Computed values

the a-HfO2/largely disordered Lu3Nb interface, with 7 interfacial O atoms per nm² was studied in r2SCAN meta-GGA (remark: a learned potential made the glass), where its work function of the parted electrode equals 3.365 eV.

Within r2SCAN meta-GGA, the a-HfSiO4/Ti interface (remark: a learned potential made the glass) is found to have a work function of the parted electrode of 3.510 eV and a unrelaxed work of separation of 3.519 J/m².

a HfIr3 contact on 6H-SiC (0001) was studied in r2SCAN meta-GGA, where its interface energy equals 1.28 J/m².

Sb2Te3 on SbI3 was studied in r2SCAN+rVV10 with HSE06 band edges (remark: this method failed a lab check: barrier for holes), where its hole barrier from the lower sheet into the upper equals -1.250 eV.

the junction between Y0.5Bi0.5GaO3 and KNb0.75Sb0.25O3 (substrate: PbTiO3(001)) was studied in a dielectric-dependent hybrid with spin–orbit coupling, where its hole barrier from the first layer into the second equals 1.047 eV, its theoretical first layer's gap equals 4.229 eV and its theoretical second layer's gap equals 3.302 eV.

Within HSE06 with spin–orbit coupling, the junction between In0.375Al0.3125Ga0.3125As and AlGaAs (93.75% Al) (substrate: GaP0.5625Sb0.4375(001)) is found to have an electron barrier from the first layer into the second of 0.209 eV, a hole barrier from the first layer into the second of 0.381 eV, a theoretical first layer's gap of 1.298 eV and a theoretical second layer's gap of 1.888 eV.

the junction between ZnSeTe (68.75% Te) and Hg0.375Zn0.25Cd0.375S0.75Te0.25 (substrate: ZnSe0.3125Te0.6875(001)) was studied in HSE06 with spin–orbit coupling, where its electron barrier from the first layer into the second equals -1.259 eV, its hole barrier from the first layer into the second equals 0.427 eV, its theoretical first layer's gap equals 1.870 eV and its theoretical second layer's gap equals 1.038 eV.

Within r2SCAN+rVV10 with HSE06 band edges, Ni2Si (100) (Pnma) deposited on SrZnF4 (112) (I41/a) (remark: this method failed a lab check: a barrier's change between two metals on one substrate) is found to have an electron barrier of 2.05 eV and a hole barrier of 5.61 eV.

Within HSE06 hybrid DFT, I-42d AgAlS2(110) on I-42d AgGaS2(110), fit 2 (remark: not checked against measurements) is found to have a valence offset (film less substrate) of -0.27 eV and a conduction offset (film less substrate) of 0.64 eV.

Within r2SCAN+rVV10, Pd (111) on Zr-ended ZrB2 (0001) is found to have a spacing of 2.29 Å.

Within r2SCAN+rVV10, Al (001) on C-ended MoC (0001) is found to have a spacing of 1.04 Å.

Within r2SCAN+rVV10, Cu (111) on ZnTiO3 (10−14) (remark: this method failed a lab check: a work of adhesion's change between two substrates) is found to have a work of separation of 1.08 J/m², a work of adhesion (at most twice the metal's surface energy) of 1.08 J/m² and a contact angle of 115 degrees.

Within r2SCAN+rVV10, Os(0001) on Si2N2O(010) (sinoite structure) (remark: this method failed its lab check) is found to have a work of separation of 2.56 J/m², a work of adhesion (at most twice the metal's surface energy) of 2.56 J/m² and a contact angle of 107 degrees.

Within r2SCAN+rVV10 with HSE06 band edges, the MnTiO3 (01-12) (R-3)/ZnGeP2 (100) (I-42d) interface is found to have a valence offset (film less substrate) of -1.37 eV and a conduction offset (film less substrate) of 0.12 eV.

Within HSE06 with spin–orbit coupling, the junction between In0.1875Ga0.8125As0.6875P0.3125 and GaAsP (12.5% P) (substrate: GaAs(001)) is found to have an electron barrier from the first layer into the second of 0.081 eV, a hole barrier from the first layer into the second of -0.066 eV, a theoretical first layer's gap of 1.386 eV and a theoretical second layer's gap of 1.401 eV.

a film of TlCl (110) (Pm-3m) on SrMg2As2 (0001) (P-3m1) was studied in r2SCAN+rVV10, where its work of separation equals 0.70 J/m², its shortest distance across equals 2.46 Å and its interface dipole equals -0.15 eV.

Cmcm CaSO4(001) on Cmcm InPO4(001) was studied in r2SCAN+rVV10, where its shortest distance across equals 2.11 Å and its interface dipole equals 1.49 eV.

Tl(0001) on YF3(111) (β-YF3 structure) was studied in r2SCAN+rVV10 (remark: this method failed a lab check: a work of adhesion's change between two substrates), where its work of separation equals 0.35 J/m², its work of adhesion (at most twice the metal's surface energy) equals 0.35 J/m² and its contact angle equals 104 degrees.

a PtCoO2 contact on AlN (10-10) was studied in r2SCAN meta-GGA, where its interface energy equals -1.16 J/m².

the MoS2 (0001) (R3m)/MgCN2 (01-12) (R-3m) interface was studied in r2SCAN+rVV10 with HSE06 band edges, where its valence offset (film less substrate) equals 0.72 eV and its conduction offset (film less substrate) equals -2.89 eV.

a film of CuAlTe2 (110) (I-42d) on CdSnAs2 (110) (I-42d) was studied in r2SCAN+rVV10, where its work of separation equals 1.22 J/m², its shortest distance across equals 2.35 Å and its interface dipole equals 0.04 eV.

the a-HfO2/Au3La interface was studied in r2SCAN meta-GGA (remark: a learned potential made the glass; this method failed a lab check: effective work function on HfO₂), where its effective work function equals 3.675 eV.

Within r2SCAN+rVV10 with HSE06 band edges, the InGaAs2 (100) (P-4m2) [zincblende (110)]/GaSb (110) (F-43m) interface (remark: not checked against measurements) is found to have a valence offset (film less substrate) of -0.52 eV and a conduction offset (film less substrate) of -0.58 eV.

Within r2SCAN+rVV10, a film of MgSc2S4 (110) (Fd-3m) on ZrO2 (110) (Pca21) is found to have a work of separation of 1.34 J/m², a shortest distance across of 2.06 Å and an interface dipole of 1.59 eV.